Simulation summary

* Dy2O2(SO4) (C2/c): r2SCAN mass per unit volume 7.16 g/cc, energy relative to the most stable decomposition products -65 meV atom⁻¹
* GaAsO₃ (P6₃mc): HSE06 computed Eg 5.0 eV
* BaMg2P2 (P-3m1): r²SCAN+rVV10 lowest optical phonon frequency ω_opt(Γ) 108 cm^-1, top of the phonon spectrum at Γ with the LO–TO correction applied 372 cm^-1
* PbMg₂P₂ (P3̄m1): r2SCAN mass per unit volume 4.64 g/cc, energy relative to the most stable decomposition products 40 meV atom⁻¹, cohesive energy Ec 3.14 eV per atom
* WCdCa₂O₆ (P2₁/c): r²SCAN, averaged at 300 K average effective mass of holes 4.88 m0
* VNaO₃ (Pc): DD-RSH-CAM computed DD-RSH-CAM Eg(min. direct) − Eg(fundamental) 0.00 eV
* Zr₂NaN₃ (C2/m): PBEsol computed Eg 0.5 eV
* Hg₃IrTm₄ (Cmmm): r2SCAN (remark: 4f moments left out) magnetic moment 0.0 μB/atom
* LaI₃ (P6₃/m): r²SCAN+rVV10 computed smallest direct gap 2.63 eV
* Sb4O5 (Imm2): HSE06 computed smallest direct gap 3.18 eV
* TiTeSe (P2₁/m): r2SCAN spectral width of the hyperbolic region 0.00 eV, C*ab 5, lightness L* 62, a* (+ red, − green) 5, CIELAB yellow-blue coordinate b* -1, smallest principal plasma frequency ħω_p 0.53 eV
* Nb2SiS (P-6m2): r2SCAN E_f -0.8 eV per atom